Crystal  Symmetry  Case  Functional  Result
NiCu2Sn4  R-3m  -  r2SCAN  length of lattice vector a 4.208 Å; c lattice constant 26.61 Å
WAl3  Pmm2  Mn substituting for W, 1 in 8  r2SCAN  length of lattice vector a 2.759 Å; b 4.564 Å; c lattice constant 4.806 Å; mean dopant–neighbour distance over the 12 closest atoms 2.773 Å; relative variation of the volume per atom -0.340 %
tantalum silicide (Ta2Si)  I4/mcm  substitutional potassium on the tantalum site, 1/16 substitution  r2SCAN  length of lattice vector a 6.212 Å; c lattice constant 5.089 Å; mean dopant–neighbour distance over the 15 closest atoms 3.094 Å; relative variation of the volume per atom 2.209 %
LaCoGe2Si  Fmm2  -  r2SCAN  length of lattice vector a 6.087 Å; b 6.093 Å; c lattice constant 9.688 Å; theoretical density 6.862 g cm⁻³; average nearest-neighbour interatomic distance 2.459 Å; mean nearest-neighbour (NN) distance of germanium for a coordination number of 2 2.369 Å
manganese iridium nitride (Mn2IrN)  P-6m2  substitutional iron on the manganese site, 1/18 substitution  r2SCAN  length of lattice vector a 2.650 Å; c lattice constant 6.602 Å; mean dopant–neighbour distance over the 3 closest atoms 1.948 Å; relative variation of the volume per atom -0.042 %
WMoRuNi  Pmm2  Ti substituting for Mo, 1 in 8  r2SCAN  length of lattice vector a 2.753 Å; b 4.331 Å; c lattice constant 4.671 Å; mean dopant–neighbour distance over the 12 closest atoms 2.730 Å; relative variation of the volume per atom 0.265 %
scandium indium aluminum nitride (Sc3In2Al3N8)  R3m  substitutional zirconium on the scandium site (site 3 of 3), 16.7% Zr doping  r2SCAN  length of lattice vector a 3.102 Å; c lattice constant 61.00 Å; mean dopant–neighbour distance over the 6 closest atoms 2.254 Å; relative variation of the volume per atom 0.546 %
cesium iron bromide (Cs3FeBr5)  I4/mcm  substitutional gallium on the iron site, 1/4 substitution  r2SCAN  length of lattice vector a 9.659 Å; c lattice constant 15.38 Å; mean dopant–neighbour distance over the 4 closest atoms 2.371 Å; relative variation of the volume per atom 0.510 %
Pd-Ni-Sn compound PdNi2Sn4  P-1  -  r2SCAN  length of lattice vector a 4.126 Å; b 5.257 Å; c lattice constant 6.578 Å; theoretical density 8.850 g cm⁻³; average nearest-neighbour interatomic distance 2.665 Å; mean nearest-neighbour (NN) distance of nickel for a coordination number of 10 2.694 Å
indium vanadium oxide (InVO4)  -  slab cut parallel to the (001) plane, thickness ≈ 7 Å  PBEsol  length of lattice vector a 4.739 Å; b 5.631 Å; average nearest-neighbour interatomic distance 1.821 Å; thickness excluding van der Waals radii 6.620 Å
iron cobalt germanide (Fe2CoGe)  F-43m  substitutional scandium on the cobalt site, 1/8 substitution  r2SCAN  length of lattice vector a 5.755 Å; mean dopant–neighbour distance over the 8 closest atoms 2.610 Å; relative variation of the volume per atom 3.505 %
L12 TiPt3  -  substitutional cobalt on the titanium site, 1/8 substitution  r2SCAN  length of lattice vector a 3.914 Å; mean dopant–neighbour distance over the 12 closest atoms 2.784 Å; relative variation of the volume per atom -0.498 %
Ca-Au-Ag-Al compound Ca2Au4AgAl3  P-4m2  -  r2SCAN  length of lattice vector a 4.355 Å; c lattice constant 10.87 Å
tantalum niobium tungsten carbide (Ta3Nb3W2C4)  P3m1  substitutional phosphorus on the carbon site (next to 3 Nb and 3 W), 1/16 substitution  r2SCAN  length of lattice vector a 3.125 Å; c lattice constant 19.50 Å; mean dopant–neighbour distance over the 6 closest atoms 2.295 Å; relative variation of the volume per atom 1.463 %
TiMo5IrAg  Pmm2  -  r2SCAN  length of lattice vector a 5.002 Å; b 5.016 Å; c lattice constant 4.978 Å
Mg2La2Sb2N  I4/mmm  -  r2SCAN  length of lattice vector a 4.580 Å; c lattice constant 16.13 Å
Th2NBiS  I-4m2  -  r2SCAN  length of lattice vector a 4.317 Å; c lattice constant 13.63 Å; theoretical density 9.404 g cm⁻³; average nearest-neighbour interatomic distance 2.791 Å; mean nearest-neighbour (NN) distance of sulfur for a coordination number of 4 2.577 Å
Mg-Zn-Al compound Mg3ZnAl3  P63/m  -  r2SCAN  length of lattice vector a 7.869 Å; c lattice constant 4.726 Å; theoretical density 2.873 g cm⁻³; average nearest-neighbour interatomic distance 2.871 Å; shortest interatomic distance 2.846 Å
Pt-Al compound Pt2Al3  P-3m1  substitutional sodium on the platinum site, 1/18 substitution  r2SCAN  length of lattice vector a 4.243 Å; c lattice constant 5.189 Å; mean dopant–neighbour distance over the 11 closest atoms 2.849 Å; relative variation of the volume per atom 1.514 %
chalcopyrite MgGeAs2  -  substitutional gallium on the germanium site, 1/8 substitution  r2SCAN  length of lattice vector a 5.936 Å; c lattice constant 11.20 Å; mean dopant–neighbour distance over the 4 closest atoms 2.449 Å; relative variation of the volume per atom 0.094 %
As2S2Se  P21/c  -  HSE06+D3  length of lattice vector a 4.775 Å; b 9.506 Å; c lattice constant 11.74 Å; theoretical density 3.823 g cm⁻³; average nearest-neighbour interatomic distance 2.280 Å; conventional unit-cell parameter β 107.3 °
Mg-Zn-Ga compound MgZnGa6  P4/mmm  -  PBEsol  length of lattice vector a 4.066 Å; c lattice constant 8.421 Å
Hf-Mn-Rh compound Hf4MnRh3  P4/mmm  substitutional nickel on the rhodium site (next to 8 Hf and 6 Rh), 1/12 substitution  PBEsol  length of lattice vector a 3.197 Å; c lattice constant 12.78 Å; mean dopant–neighbour distance over the 14 closest atoms 2.950 Å; relative variation of the volume per atom -0.541 %
cadmium mercury selenide (Cd3Hg2Se5)  Cm  substitutional silver on the cadmium site (site 2 of 2), 1/9 substitution  r2SCAN  length of lattice vector a 7.518 Å; b 21.70 Å; c lattice constant 4.334 Å; mean dopant–neighbour distance over the 4 closest atoms 2.610 Å; relative variation of the volume per atom -0.757 %